Crystal  Space group  System  Functional  Remark  Result
Y3AgZn2  P4/mmm  -  DFT-PBEsol  without LO-TO splitting  highest-frequency Γ mode without LO–TO splitting 151 1/cm
Al3B5N5P3  Cm  -  optB88-vdW  -  effective mass of electrons 0.96 m0
Bi₂Ca₂Sr₂S  I4/mmm  (100) surface, 12.9 Å thick layer  DFT-HSE06  doubtful: it includes the strain energy of another functional's geometry  surface energy γ 0.60 J/m²
Al₂GaInP₄  I-42m  (100) surface, 8.4 Å thick layer  DFT-r2SCAN  -  E_vac − E_CBM 4.29 eV
SnY₅Se₄  I4/m  substitutional Te on the Se site, 1 in every 12 substituted  DFT-HSE06  -  density of electronic states g(E) within roughly 0.4 eV on either side of the Fermi level 0.359 states/eV per atom
Pt₃TiSi₆  P3m1  (11-20) surface, 3.8 Å thick layer  DFT-PBEsol  doubtful: the average over energy may be far from the value at the Fermi level itself, and can even change the other way  density of electronic states g(E) within roughly 0.2 eV on either side of the Fermi level 0.507 states/eV per atom
TiTe₄  P4/mcc  -  OFR2  -  ΔH_f -0.46 eV/atom
Ta4Nb3V  P4/mmm  Pb substituting for Nb (14-fold site), 1 in 12  HSE03  -  density of electronic states g(E) within roughly 0.4 eV on either side of the Fermi level 1.045 states/eV per atom
Hf3Ti2NbCoSb2  Amm2  -  DFT-PBEsol  -  density of electronic states g(E) within roughly 0.4 eV on either side of the Fermi level 0.746 states/eV per atom; VRH shear modulus G 74.45 GPa; Young's modulus E in the Hill approximation 190.0 GPa; highest Γ-point phonon frequency of the simulation cell 240.4 1/cm; alloy formation enthalpy from the P-62m parent compounds Hf₃Ti₃CoSb₂ and Hf₃Nb₃CoSb₂ -5.749 meV atom⁻¹; polycrystalline Poisson's ratio ν (Hill average) 0.276
strontium zirconium selenide  Pnma  -  DFT-HSE06  -  calculated largest energy gap near the Fermi level 0.860 eV; calculated energy gap between occupied and unoccupied states 0.860 eV
CuNiSc  Cmcm  (100) surface, 3.9 Å thick layer  DFT-HSE06  -  WF 3.84 eV
Hg₃SnSe₄  I-42m  (100) surface, 6.3 Å thick layer  DFT-PBEsol  -  E_vac − E_CBM 4.13 eV
Pd₂RuHf₃  P4/mmm  (110) surface, 9.0 Å thick layer  DFT-HSE06  doubtful: it includes the strain energy of another functional's geometry  surface energy γ 1.66 J/m²
alpha-cesium tetraiodocadmate  -  substitutional Ca on the Cd site, 1 in every 4 substituted  DFT-HSE06  doubtful: it includes the strain energy of another functional's geometry  ΔE_sub -2.50 eV
PtRu  P-6m2  (11-20) surface, 8.2 Å thick layer  rMS-RPBEl  -  calculated VBM–CBM gap 0.00 eV
NiNbHfSi₂  C2/m  -  r2SCAN+rVV10  -  calculated VBM–CBM gap 0.00 eV